First-principles data

BN (F-43m), C on B's site next to C on N's site, in its lowest form at each charge
functional: HSE06 hybrid DFT
remark: not checked against measurements
P_min (q = +1, EF at VBM), lowest principal value of the elastic dipole tensor Pij (P > 0 for expansion): -1.7 eV
elastic dipole P_mid (intermediate eigenvalue, positive for outward expansion of the crystal), charge +1, EF = VBM: 2.9 eV
largest elastic dipole eigenvalue at charge +1, Fermi energy at the valence-band maximum (positive if the lattice expands): 3.7 eV

a-InGaO (In:Ga = 1:5), O atom (bonded to 3 Ga; to 1 In and 2 Ga without the defect; 2.49 Å from the defect) at an O vacancy with two H 3.9 and 4.1 Å away (charge 0; as two H on metals; the missing O was bonded to 3 Ga; the metals nearest to the vacant site are Ga at 2.1 Å, Ga at 2.1 Å, Ga at 2.8 Å, Ga at 2.9 Å and Ga at 2.9 Å)
functional: HSE06 on r²SCAN geometries
remark: such values missed their lab check; a learned potential made the glass; includes a lasting rearrangement of the glass
¹⁷O C_Q: 6.52 MHz

the reaction (CH3)2NNH2* → N(CH3)2* + NH2* on Ir(111) precovered with 7.8 NH per nm², 1.03 nm² cell
functional: rev-vdW-DF2
remark: this method missed its lab check on clean surfaces' barriers; the layer has a lower arrangement that the search missed; it binds differently on the clean surface
ETS(covered) − ETS(clean), both relative to the gas phase: 1.59 eV

bare β-Mo2N(001), recoil ejection of Mo from the surface, Mo knocked outward at 0° to the surface normal, starting 0.43 Å below the highest atom, 2 Mo-N bonds to the substrate, 1.44 nm² supercell at 0 K
functional: r2SCAN meta-GGA
pre-kick mean Mo-N bond length to the surface: 2.17 Å
Bader charge on the kicked Mo atom before the kick: 0.56 e
average Bader charge on the bonded N neighbours prior to recoil: -1.36 e

amorphous In-Zn oxide (In:Zn = 1:3), O atom (bonded to 1 In and 3 Zn at 1.95 to 2.14 Å), defect-free, quenched sample 6
functional: r2SCAN meta-GGA
remark: such values missed their lab check; a learned potential made the glass
¹⁷O C_Q: -2.46 MHz
asymmetry parameter of the nuclear quadrupole interaction: 0.43

α-aluminum(III) oxide (R-3c), Mo_Al, charge +2, spin 1/2, about C1 symmetry, nucleus: Al with 6 O at 1.85 to 1.98 Å, 3.57 Å from the atom with the most spin
functional: PBEsol on HSE06 geometries
quadrupole coupling constant CQ(²⁷Al): -1.59 MHz
spin density integrated over the atom's Voronoi cell: 0.004 electrons

rutile germanium(IV) oxide (P42/mnm), As_Ge–As_Ge pair, charge 0, atom: As with 6 O at 1.77 to 1.89 Å, part of the defect
functional: r²SCAN ΔSCF
remark: such values missed their lab check
As 3d core-level shift with respect to As_Ge in the +1 charge state: -0.89 eV
As 3d BE shift due to initial-state effects, relative to the As-on-Ge defect at q = +1: -0.66 eV
final-state contribution to the As 3d core-level shift relative to As on the Ge site in charge state +1: -0.23 eV

amorphous In-Ga-Zn oxide (In:Ga:Zn = 10:1:1), O atom (bonded to 3 In at 2.07 to 2.14 Å), defect-free, quenched sample 7
functional: r2SCAN meta-GGA
remark: such values missed their lab check; a learned potential made the glass
¹⁷O C_Q: 4.54 MHz
asymmetry parameter of the nuclear quadrupole interaction: 0.32

ferroelectric t-PbZr0.5Ti0.5O3(001) (P4mm) between (001)-oriented vanadium plates with no voltage across them, 17 cation planes thick, ending in (Zr,Ti)O2, ordered alloy, bcc V strained to fit the film, abrupt single-domain model
functional: PBEsol on r²SCAN+rVV10 geometries
remark: the same calculation in r2SCAN+rVV10 missed its lab check; the electrode is strained by up to 5.3%; carriers spilled into the film in r2SCAN+rVV10, so barriers and fields reflect a pinned band edge, not the interface; electrons in the film probably pin an interface's barrier; includes any change in the interface's bonding
change in the interfacial barrier EC − EF on ferroelectric switching (P away from minus toward the electrode): 0.23 eV

a-GaZnO (Ga:Zn = 1:5), Zn atom (bonded to 5 O; 3.73 Å from the defect) at an O vacancy (charge 0; the missing O was bonded to 2 Ga and 1 Zn; nearest metals Ga at 1.3 Å, Ga at 1.5 Å, Zn at 2.6 Å, Zn at 3.1 Å and Zn at 3.1 Å)
functional: r2SCAN meta-GGA
remark: not checked against measurements; a learned potential made the glass; with the core hole its sign may differ
initial-state Zn 1s binding energy relative to the average for zinc in the defect-free film: -0.20 eV
Zn 1s binding energy shift without final-state effects, relative to the same atom in the absence of the defect: -0.01 eV

an extra F atom in amorphous W36Si14N50, in one cell, at the most stable site, with nearby atoms W 2.10, W 2.17, N 2.45 Å away, without zero-point energy
functional: r2SCAN meta-GGA
remark: not checked against measurements; a cell of the glass isn't fully settled; a learned potential made the glass
incorporation energy per atom at the most stable site (F2 gas reference): -3.99 eV

monoclinic hafnium(IV) oxide (P21/c), F_i, net charge -1 e
functional: HSE06 hybrid DFT
distance between F and its 5th closest O neighbour: 2.45 Å
bond-stretching force constant k between F and its 5th closest O atom: 3.9 eV/Å²

AlN (aluminium nitride), O_i, total magnetic moment 0 μB for q = 0 and 1 μB for q = -1
functional: HISS
remark: one charge is never the lowest (negative U); the carrier changes its orbital on the way; one vibration describes it poorly; from an extrapolated curve; such barriers missed their lab check, and real ones can be far lower
height of the crossing point above the initial-state minimum in the configuration coordinate diagram, electron capture at q = 0: 0.47 eV
Marcus barrier height for electron trapping at the defect with charge 0: 0.25 eV
Marcus hole-capture barrier, q = -1: 0.01 eV

HfO2 (polar orthorhombic Pca2₁) doped with In on 6.25% of the cation sublattice and charge-balanced by vacancies on 1.56% of O sites, Hf30In2O63 SQS (one configuration), (111) film strained biaxially by 0%, collective polarization reversal, anions crossing the cation planes, Pbcm-mediated
functional: r²SCAN+rVV10
saddle-point volume per cation site: 32.95 Å³
computed band-gap energy (at the transition state): 3.92 eV

hydrolysis of SiH(GeH3)2–OH (a cluster mimicking SiGe) at the Si–O bond promoted by H3PO4(aq), explicit solvation by 3 further H2O, 1 mol dm⁻³ etchant, by an associative mechanism
functional: PBE0-D3(BJ)/SMD//B3LYP-D4
remark: this method missed its lab check
overall free-energy barrier ΔG‡ (25 °C, largest climb from the reactants or any earlier minimum): 69.2 kJ/mol
log10 k (Eyring, per bond, k in s⁻¹, 25 °C, 1 M etchant): 0.7

saddle point for B migration into the Si-terminated (10-12) surface of NbSi2, between the most favorable on-surface site and the most favorable site in the first 2.15 Å below the surface, 1.0 B atoms/nm²
functional: rev-vdW-DF2
remark: the highest saddle may be that of a move along the surface
maximal displacement magnitude among host atoms: 0.79 Å
lattice distortion energy of the host: 0.52 eV

amorphous SiO2 with 4.1 F per nm², etch step (*O)3SiF + FNO(g) → (*O)2SiF2 + *ONO (FNO breaking the Si-O back bond), at the Si that starts bonded to F at 1.56, O at 1.61, O at 1.62 and O at 1.64 Å, whose 1.64 Å bond breaks, 1.45 nm² cell
functional: HSE06-D3(BJ)//r²SCAN+rVV10 with a ωB97M-V cluster correction
remark: not checked against measurements; one patch of a glass that a learned potential made; one site of one small amorphous model; the surface is metastable, as it has a lower form
adsorption energy ΔE_ads of the unreacted species (more negative = more strongly bound): -0.26 eV
ΔE_rxn from isolated reactants to product: -1.24 eV

the reaction HCHO* → CH2* + O* on Ru(0001) precovered with 1.3 cod per nm², 1.59 nm² cell, cod: 1,5-cyclooctadiene
functional: rev-vdW-DF2
remark: not checked against measurements
ΔE of reaction with adsorbates at infinite separation: -1.02 eV

cubic diamond (carbon), C_i–Ge_C pair, charge +1, spin 1/2, about C1 symmetry, nucleus: C with 4 C at 1.50 to 1.56 Å, 2.28 Å from the atom with the most spin
functional: HSE06 hybrid DFT
¹³C isotropic hyperfine parameter a_iso: 33.5 MHz
b(¹³C) (where A∥ = a + 2b): 5.24 MHz
spin density integrated over the atom's Voronoi cell: 0.040 electrons
PAW-sphere s spin population of the atom: 0.005 electrons
p-orbital spin population in the atom's PAW sphere: 0.024 electrons

distorted, bare (100) slab of cubic TaN, C atom (bonded to 3 H and In) of intact adsorbed InMe3, surface concentration Γ = 0.65 nm⁻²
functional: r²SCAN ΔSCF on r²SCAN+rVV10 geometries
remark: not checked against measurements; the thin slab distorts; the surface is metastable, as it has a lower form; the slab is probably too thin, so it may be 0.4 eV off; at best metastable, as a reacted form is lower
work-function-corrected C 1s BE shift (adsorbate-free surface Φ added) relative to C coordinated to 3 H and one In in trimethylindium (TMI) vapor: -1.61 eV
initial-state part of the C 1s shift (relative to C bonded to 3 H and In in gaseous InMe3, after adding the adsorbate-free surface's work function): 0.53 eV
final-state (screening) part of the C 1s shift (relative to C bonded to 3 H and In in gaseous InMe3, after adding the adsorbate-free surface's work function): -2.14 eV

a-Al2O3/(-201) β-Ga2O3 heterostructure, O atom (bonded to 2 Al at 1.82 to 1.90 Å and 2 Ga at 2.17 to 2.20 Å; 5.0 Å from the defect's centre; 1.2 Å into the amorphous Al2O3 from the interface) at interstitial H (charge +1; 0.5 Å into the amorphous Al2O3 from the interface) in a stack
functional: PBEsol ΔSCF on HSE06 geometries
remark: atoms' shifts narrowly missed their lab check; one small model of the interface; the glass has partly ordered
O 1s CLS vs. the same atom with the defect absent: 0.22 eV
initial-state part of the defect-induced O 1s BE shift (same atom, with vs. without the defect): 0.23 eV
final-state (screening) contribution to the O 1s binding energy shift relative to the same atom in the defect-free structure: -0.01 eV

beta-gallium sesquioxide (C2/m), Li_Ga–Li_Ga pair, charge 0, on the Ga site with 4 O at 1.84 to 1.87 Å, atom: Li with 4 O at 1.85 to 2.05 Å, part of the defect
functional: r2SCAN meta-GGA
Li Bader charge q (ground state): 0.86 e

wurtzite GaN (P63mc), Mn on Ga's site next to Zn on Ga's site, charge 0, spin 3/2, about Cs symmetry, nucleus: N with 1 Mn at 1.81 Å, 2 Ga at 1.97 Å and 1 Zn at 2.13 Å, 1.81 Å from the atom with the most spin
functional: HSE06 hybrid DFT
p-orbital spin population in the atom's PAW sphere: -0.106 electrons

HfSi2 (hafnium disilicide) (Cmcm), cleavage along the (110) plane, C49 phase (c < a < b setting), cleaved across a 0.70 Å interplanar gap, Si-terminated on both faces
functional: r2SCAN meta-GGA
remark: r2SCAN probably overstates the clean faces' magnetism
rigid decohesion energy at an opening of 0.15 Å: 0.109 J m-2
rigid decohesion energy at an opening of 0.3 Å: 0.380 J m-2
rigid decohesion energy at an opening of 0.45 Å: 0.739 J m-2
rigid decohesion energy at an opening of 0.6 Å: 1.130 J m-2
rigid decohesion energy at an opening of 0.8 Å: 1.642 J m-2
rigid decohesion energy at an opening of 1.05 Å: 2.218 J m-2

gaseous AsMe(OiPr), name: isopropoxo(methyl)arsenic
functional: ωB97M-V//ωB97X-D3(BJ)
remark: not checked against measurements
AIE: 7.10 eV

atomic Rh adsorbed on Al/Rh-terminated RhAl(110) precovered with 11.9 Al per nm², surface cell area 1.01 nm²
functional: rev-vdW-DF2
remark: this method missed its lab check on clean surfaces
formation energy relative to Rh(s): -2.13 eV
adsorption energy relative to that on the clean surface (positive = destabilized): -3.16 eV

ZrC (zirconium(IV) carbide) (Fm-3m), solute Ir atoms, element-rich limits at μi = μi(pure element) or where a vacancy formation energy reaches zero, other compounds neglected
functional: PBEsol on r²SCAN geometries
remark: the same calculation in r2SCAN missed its lab check; this route is in doubt
Q (V_Zr mechanism, equilibrium, Zr-rich, from the most stable site): 10.49 eV
activation energy for Zr-vacancy-mediated diffusion at equilibrium under C-rich conditions, referenced to the most stable site: 9.53 eV

atomic H adsorbed on Si-terminated PtSi(011) (axes b < a < c) precovered with 6.3 I per nm², 1.58 nm² cell
functional: rev-vdW-DF2
remark: the surface itself rearranges
nearest-neighbour H_ads–Pt_surf distance: 1.61 Å

Si2N2O (disilicon dinitride oxide) (Cmc21), Sc_Si, lowest formation energy configuration for each q
functional: HSE06 hybrid DFT
remark: the supercell may bias an open shell's anisotropy; not checked against measurements
P_min (q = +1, EF at VBM), lowest principal value of the elastic dipole tensor Pij (P > 0 for expansion): 1.9 eV
elastic dipole P_mid (intermediate eigenvalue, positive for outward expansion of the crystal), charge +1, EF = VBM: 12.9 eV
largest elastic dipole eigenvalue at charge +1, Fermi energy at the valence-band maximum (positive if the lattice expands): 14.2 eV

a-GaZnO (Ga:Zn = 2:1), Ga atom (bonded to 5 O; 3.51 Å from the defect) at an O vacancy holding two H (charge +2; as one H on metal and a hydroxyl; the missing O was bonded to 2 Ga and 1 Zn; nearest metals Ga at 1.7 Å, Zn at 2.0 Å, Ga at 2.5 Å, Zn at 2.9 Å and Ga at 3.1 Å)
functional: r2SCAN meta-GGA
remark: not checked against measurements; a learned potential made the glass; includes a lasting rearrangement of the glass; without the cell's charged background, about 0.2 eV higher per unit of positive charge; with the core hole its sign may differ
initial-state Ga 1s binding energy relative to the average for gallium in the defect-free film: 0.03 eV
Ga 1s binding energy shift without final-state effects, relative to the same atom in the absence of the defect: 0.05 eV

hydroxylated monoclinic ZrO2(-111), with 4.5 bridging OH per nm², adsorbed product of the step O-Zr(NMe2)3* → O-Zr(NMe2)(NMeCH2)* + HNMe2 (earlier: Zr(NMe2)4 binds at O-H and loses NMe2 as HNMe2), coverage 0.75 per nm²
functional: r²SCAN on r²SCAN+rVV10 geometries
remark: the product may have lower forms
ΔE_vac relative to the adsorbate-free surface: -0.12 eV

the aqueous equilibrium [Sr(C6H5O7)(H2O)5]⁻ ⇌ [Sr(C6H5O7)(OH)(H2O)4]²⁻ + H⁺, ligand, in any protonation state: citrate
functional: PBE0-D3(BJ)/SMD//B3LYP-D4 with no outer waters and a literature proton hydration energy
remark: the same calculation in ωB97M-V/SMD missed its lab check; the method's mean absolute error on like measurements is 4.1 log units
dissociation constant (pKa, 25 °C): 19.4